Calculated properties

formula, space group, case, theory, remark, result
orthorhombic Sc₃As₂S, Immm, under biaxial strain of -1% in the (100) plane, r2SCAN, "doubtful: the average over energy may be far from the value at the Fermi level itself, and can even change the other way", density of states within about 0.2 eV of the Fermi level 0.289 states/eV per atom
orthorhombic HfZr₂NbN₄, Pmmm, -, HSE06, -, density of states within about 0.2 eV of the Fermi level 0.262 states/eV per atom
LaMn2Sb2, P-3m1, -, PBEsol, doubtful, density of states within about 0.2 eV of the Fermi level 0.602 states/eV per atom
cubic CrMn₂Ni, Fm3̄m, "(001) biaxial strain, ε_∥ = +3.6%, ε_⊥ = 0", PBEsol, doubtful, "density of states within about 0.2 eV of the Fermi level 1.173 states/eV per atom; mean Fermi velocity 2.094 10⁵ m/s; spin polarisation near the Fermi level -38.10 %; largest spin moment on one atom 2.716 μB; energy relative to the unstrained cell 29.38 meV/atom; mean in-plane stress, positive in tension 10.42 GPa"
Ni2ZnGe, Fm-3m, -, SOGGA, -, "density of states within about 0.2 eV of the Fermi level 0.467 states/eV per atom; mean Fermi velocity 6.467 10⁵ m/s; Drude plasma energy (mean over directions) 6.827 eV; resistivity times mean free path, ρλ (mean over directions) 7.123 10⁻¹⁶ Ω m²"
Au3Ga2B, Pmm2, on the lattice of Ir3Ga2B, HISS+SOC, -, density of states within about 0.2 eV of the Fermi level 0.161 states/eV per atom
rhombohedral Zr₂VMo₂, R3̄m, -, HSE06, -, density of states within about 0.2 eV of the Fermi level 0.898 states/eV per atom
orthorhombic La₆InPb₃, Pmm2, -, r2SCAN, doubtful: it relaxed to a cell whose proportions differ from the given one's by over 8%, density of states within about 0.2 eV of the Fermi level 0.896 states/eV per atom